Computed values

RPBE ΔSCF on r2SCAN+rVV10 geometries run on clean (010)-oriented NiSi surface (Pnma convention, b shorter than a and c), surface Ni atom (bonded to 4 Si, and to F of the adsorbate; 0.1 Å above the adsorbate-free surface's top heavy atom) beside intact adsorbed MoF6, adsorbed at an areal density of 0.89/nm² (remark: its lab check passed, but had no case like this; the thin slab distorts; the surface is metastable, as it has a lower form; partly dissociated, with a bond stretched by over 18%; at best metastable, as a reacted form is lower) finished: E_B(Ni 2p3/2) − E_B(substrate Ni 2p3/2) = -0.96 eV